Calculated properties

Ti6FeCo (C2/m) by optPBE-vdW (remark: doubtful: it includes the strain energy of another functional's geometry) -> E_mix (ref. Ti3Fe and Ti3Co, both Immm) 2.263 meV per atom